DFT results

## (2×1) Si(100) with H on every dimer atom, one each, etch step (*Si)SiH3 + *Si-H → *Si-*Si + SiH4(g), where the two that stay were already bonded before the step (SiH4 leaving, with a neighbour's H; once the site has reacted with 2 H2), surface unit cell of 1.18 nm²
RPBE//r2SCAN+rVV10 results
remark: r2SCAN+rVV10 missed its lab check on desorption
reaction energy to the separated products: 0.95 eV

## gas-phase reaction GeH2(OMe2) → GeH2 + Me2O
a collision-limit estimate on r2SCAN-D4//PBE0-D3(BJ) results
remark: not checked against measurements
log10 of the upper limit to the high-pressure-limit rate constant (s⁻¹) at 200 °C: 8.4
log10 of the upper limit to the high-pressure-limit rate constant (s⁻¹) at 300 °C: 9.9
log10 of the upper limit to the high-pressure-limit rate constant (s⁻¹) at 400 °C: 10.8

## antipolar orthorhombic (Pbca) Hf0.5Zr0.5O2 with Sc on 6.25% of the cation sites, compensating vacancies on 1.56% of the O sites and uncompensated vacancies on 3.12% of the O sites, stress-free, one quasi-random Hf15Zr15Sc2O61 cell
r2SCAN+rVV10 results
effective number of nearest neighbors of Sc: 5.9
mean Sc bond length: 2.132 Å
effective number of nearest neighbors of Hf: 6.7
mean Hf bond length: 2.129 Å
effective number of nearest neighbors of Zr: 6.4
mean Zr bond length: 2.140 Å

## cyclo[CCH(O)CH2CH2CHCH](ads) + O(ads) → cyclo[CCH(O)CH2CHCHCH](ads) + OH(ads) on Ru(10-11)
r2SCAN+rVV10//rev-vdW-DF2 results
remark: the same calculation in rev-vdW-DF2 missed its lab check
reaction barrier referenced to the separately adsorbed reactants: 1.53 eV

## phosphosilicate glass with one P to eight Si (modelled as Si32P4O74), reaction Si-O + HBr → Si-Br + H-O of one molecule with one Si-O bond, at one 1.63 Å bond picked for a low transition state, with the attacked Si bonded to 4 O, and the leaving O to 2 Si at an angle of 126° to the bond
PBE0-D3(BJ) on r2SCAN+rVV10 geometries results
remark: the glass is a bond-switching model
calculated electronic gap of the cell at k = 0 before the gas molecule enters: 7.93 eV
calculated HOMO–LUMO gap of the reactant-complex cell at Γ: 6.65 eV

## B4 zinc(II) oxide, zinc–oxygen divacancy, charge +2, spin 1, about Cs symmetry, nucleus: Zn with 4 O at 1.93 to 2.00 Å, 2.0 Å from the atom with the most spin, mean of 2 alike
r2SCAN on HSE06 geometries results
remark: the isotropic part lacks core polarization
isotropic part of the zinc-67 hyperfine coupling: -10.1 MHz
Zn-67 anisotropic HFCC A_dip (A∥ = A_iso + 2A_dip): -1.08 MHz

## the reaction CCHCHCHC* → CHCHCHC* + C* on Si-terminated C49-TiSi2(021) (axes a < c < b)
RPBE//rev-vdW-DF2 results
barrier height from the adsorbed reactant to the transition state: 1.01 eV

## rhombohedrally stacked 3L-InSe in the AbbA BccB CaaC configuration, stacking written from the bottom layer up, anion sites capitalized, field-effect doping with two symmetric gates, 300 K electronic temperature, no relaxation upon doping
rev-vdW-DF2 with spin-orbit coupling results
remark: not checked against measurements
carrier fraction in layer 1 (counted from the bottom) at 1×10¹³ cm⁻² electron doping: 0.31
carrier fraction in layer 2 (counted from the bottom) at 1×10¹³ cm⁻² electron doping: 0.36
carrier fraction in layer 3 (counted from the bottom) at 1×10¹³ cm⁻² electron doping: 0.34
carrier fraction in layer 1 (counted from the bottom) at 3×10¹³ cm⁻² electron doping: 0.32
carrier fraction in layer 2 (counted from the bottom) at 3×10¹³ cm⁻² electron doping: 0.34
carrier fraction in layer 3 (counted from the bottom) at 3×10¹³ cm⁻² electron doping: 0.34

## CH3CCH2 adsorbate on RuAl(100), Al-terminated
rev-vdW-DF2 results
remark: this method missed its lab check
reaction energy of formation from gaseous CH4 and gaseous H2: 2.63 eV

## breaking of the Zr-O bond in a cluster model of ZrO2, ZrF3-OZr(OH)3, by aqueous H2O2 along a pathway that preserves the latter's O-O bond, explicit solvation by 3 further H2O, 1 mol dm⁻³ etchant, mechanism in which the metal first coordinates the new ligand
PBE0-D3(BJ)/SMD//B3LYP-D4 results
remark: this method missed its lab check; the change with temperature is unreliable; the metal has fewer neighbors than in many solids, so may react far more easily than its film; the metal may hold too few waters; ωB97M-V's barriers on metals are below measured ones; forms with a further bridge, which can be much lower, were left out
log10 of the reaction rate per bond in 1/s from the Eyring equation at 80 °C with 1 M etchant: 7.1

## α-trisilicon tetranitride in P31c, no. 159, Ti at an interstitial site
r2SCAN with HSE06 band edges results
remark: a lower state may be missing; less sure for a partly filled d or f shell; the host's gap may be too narrow
ε(+2/+1) − Ev: 3.67 eV
Ec − ε(+2/+1): 2.46 eV
ε(+1/0) − Ev: 4.58 eV
Ec − ε(+1/0): 1.55 eV

## amorphous InGaZnO4 generated with a cooling rate of 270 K/ps, O atom (bonded to 4 In; to 4 In and 1 Zn without the defect; 3.49 Å from the defect) at interstitial H (charge -1; as H on metal; nearest metals Zn at 1.6 Å, Zn at 1.8 Å, In at 2.7 Å, Zn at 3.2 Å and Zn at 3.6 Å)
HSE06 on r2SCAN geometries results
remark: such values missed their lab check; a learned potential made the glass; the structure isn't a minimum in HSE06; usually not the lowest form at this charge
NQCC C_Q for ¹⁷O: 6.31 MHz